[Boltzmann equation in r²SCAN+U] Mo2O3 [R-3c], temperature: 300, grain: 20: average phonon linewidth-to-frequency ratio at 300 K from the Boltzmann transport equation with r2SCAN+U = 0.80 %, off-diagonal share of the phonon thermal conductivity at 300 K in an r2SCAN+U BTE calculation = 0.76 %